At the HSE06 ΔSCF on r²SCAN+rVV10 geometries level, an N atom (in C5H12CuNO; bonded to 3 C and Cu) of the adsorbed product of the step O-H* + Cu(dmap)2 → O-Cu(dmap)* + Hdmap (dmap = 1-dimethylamino-2-propoxo) on α-cristobalite SiO2(101) with 4.9 single silanols per nm² (coverage 0.61 per nm²) (remark: its lab check passed, but had no case like this; the product may have lower forms) shows a binding energy Eb of the nitrogen 1s level with respect to the vacuum level of the surface without adsorbates (calibrated to one measured line) of 406.39 eV.
At the LAK ΔSCF on r²SCAN geometries level, an N atom (bonded to 5 Ta at 2.02 to 2.32 Å; 2.3 Å from the defect's centre; 1.4 Å into the electrode from the electrode's outer plane) at interstitial O (3.2 Å into the electrode from the electrode's outer plane) in a stack of TaN(001)/a-HfO2/TaN(001) MIM structure with 4.8 added oxygen atoms per nm² (remark: atoms' shifts narrowly missed their lab check; one small model of the interface; the stack has a lower, rebuilt form; includes a wider rearrangement of the stack) shows a N 1s CEBE (zero at EF, scale calibrated to one measured line) of 396.84 eV and a N 1s binding energy shift with respect to the average peak position within the electrode without the defect of -1.13 eV.
According to r²SCAN ΔSCF on r²SCAN+rVV10 geometries, an N atom (in C6H18N3Sn; bonded to 2 C and Sn, and to Si of the surface; N-C 1.48 to 1.49 Å, N-Sn 2.39 Å, N-surface Si 1.86 Å) of reacted Sn(NMe2)4 (split into C6H18N3Sn (on Ni and Si) and C2H6N (on Si)) on pristine (010) facet of Pnma NiSi (smallest lattice constant b) (adsorption density 0.44 nm⁻²) (remark: its lab check passed, but had no case like this; the thin slab distorts; the surface is metastable, as it has a lower form; other products may be lower) has a BE(N 1s) relative to the Fermi edge with single-line experimental calibration of 399.08 eV.
According to r²SCAN ΔSCF on r²SCAN+rVV10 geometries, a surface N atom (bonded to 5 Ta, and to Ga of the adsorbate; 0.5 Å below the adsorbate-free surface's top heavy atom) beside intact adsorbed GaMe3 on distorted form of the adsorbate-free c-TaN(100) surface (adsorption density 0.65 nm⁻²) (remark: its lab check passed, but had no case like this; the thin slab distorts; the surface is metastable, as it has a lower form; the slab is probably too thin, so it may be 0.4 eV off) has a BE(N 1s) relative to the Fermi edge with single-line experimental calibration of 397.70 eV, a binding energy offset of the nitrogen 1s photoemission peak from the substrate's own peak of -0.72 eV, a N 1s initial-state shift vs. the substrate line of -0.73 eV and a final-state relaxation term in BE(N 1s) − BE(substrate N 1s) of 0.01 eV.
According to HSE06 ΔSCF on r²SCAN+rVV10 geometries, an N atom (bonded to 2 C and Hf; one of 3 alike) of intact adsorbed Hf(NEtMe)4 on OH-terminated amorphous Al2O3 (7.2 OH nm⁻²) (adsorption density 0.45 nm⁻²) (remark: its lab check passed, but had no case like this; one small patch, and a learned potential made the glass; the surface is metastable, as it has a lower form; at best metastable, as a reacted form is lower) has a binding energy Eb of the nitrogen 1s level with respect to the vacuum level of the surface without adsorbates (calibrated to one measured line) of 402.92 eV.
At the HSE06 ΔSCF on r²SCAN+rVV10 geometries level, an N atom (in Cl2H3N2Si; bonded to 2 H and N; accepting an H bond from N, donating an H bond to N) of the adsorbed product of the step N-SiCl3* + N2H4 → N-SiCl2(NHNH2)* + HCl (earlier: SiCl4 binds at N-H and loses Cl as HCl) on β-Si3N4(0001) with 6.0 NH2 and 6.0 NH per nm² (coverage 0.67 per nm²) (remark: its lab check passed, but had no case like this; the product may have lower forms) shows a binding energy Eb of the nitrogen 1s level with respect to the vacuum level of the surface without adsorbates (calibrated to one measured line) of 404.51 eV and a binding energy offset of the nitrogen 1s photoemission peak from the substrate's own peak of 4.07 eV.
According to HSE06 ΔSCF on r²SCAN+rVV10 geometries, an N atom (bonded to 3 C, and to Zr of the surface) of intact adsorbed NMe3 on hydroxylated (-111) face of monoclinic-phase ZrO2 bearing 4.5 bridging OH groups per square nanometer (adsorption density 0.75 nm⁻²) (remark: its lab check passed, but had no case like this) has a binding energy Eb of the nitrogen 1s level with respect to the vacuum level of the surface without adsorbates (calibrated to one measured line) of 404.56 eV.
At the PBEsol ΔSCF on r²SCAN+rVV10 geometries level, an N atom (in H3NSi3; bonded to 3 Si, and to 2 Ta of the surface) of reacted trisilylamine (split into H3NSi3 (on Ta) and 6 × H (on Ta)) on pristine tantalum (110) substrate (adsorption density 0.81 nm⁻²) (remark: its lab check passed, but had no case like this; other products may be lower) shows a BE(N 1s) relative to the Fermi edge with single-line experimental calibration of 398.06 eV.
At the HSE06 ΔSCF on r²SCAN+rVV10 geometries level, an N atom (in C2H6N; bonded to 2 C, and to Al of the surface) of reacted ZrCp(NMe2)3 (split into C9H17N2Zr (on Al and N) and C2H6N (on Al)) on clean (10-10) surface of AlN (adsorption density 0.59 nm⁻²) (remark: its lab check passed, but had no case like this; other products may be lower) shows a binding energy Eb of the nitrogen 1s level with respect to the vacuum level of the surface without adsorbates (calibrated to one measured line) of 402.32 eV and a binding energy offset of the nitrogen 1s photoemission peak from the substrate's own peak of 1.20 eV.
At the r²SCAN ΔSCF on r²SCAN+rVV10 geometries level, an N atom (in C8H25N4Sn; bonded to 2 C and Sn) of reacted Sn(NMe2)4 (turned into C8H25N4Sn (with H from the slab, on Hf and O)) on hydroxylated monoclinic HfO2(001), with 7.6 bridging OH per nm² (coverage 0.95 per nm²) (remark: its lab check passed, but had no case like this; other products may be lower) shows a binding energy Eb of the nitrogen 1s level with respect to the vacuum level of the surface without adsorbates (calibrated to one measured line) of 403.02 eV.
According to r²SCAN ΔSCF on r²SCAN+rVV10 geometries, an N atom (in C4H12HfN2; bonded to 2 C and Hf, and to Ga of the surface) of the adsorbed product of the step O-H* + O-Hf(NMe2)3* → (O)2Hf(NMe2)2* + HNMe2 (earlier: Hf(NMe2)4 binds at O-H and loses NMe2 as HNMe2) on OH-terminated amorphous InGaZnO4 (6.9 OH nm⁻²) (adsorption density 0.86 nm⁻²) (remark: its lab check passed, but had no case like this; one small patch, and a learned potential made the glass; the surface is metastable, as it has a lower form; the product may have lower forms) has a binding energy Eb of the nitrogen 1s level with respect to the vacuum level of the surface without adsorbates (calibrated to one measured line) of 403.15 eV.
At the r²SCAN ΔSCF on r²SCAN+rVV10 geometries level, a surface N atom (bonded to 3 Ga, and to O of the adsorbate; 0.2 Å below the adsorbate-free surface's top heavy atom) beside adsorbed atomic O on bare GaN(10-10) (coverage 1.01 per nm²) (remark: its lab check passed, but had no case like this) shows a binding energy Eb of the nitrogen 1s level with respect to the vacuum level of the surface without adsorbates (calibrated to one measured line) of 402.65 eV, a binding energy offset of the nitrogen 1s photoemission peak from the substrate's own peak of 0.86 eV, a N 1s initial-state shift vs. the substrate line of 0.41 eV and a final-state relaxation term in BE(N 1s) − BE(substrate N 1s) of 0.45 eV.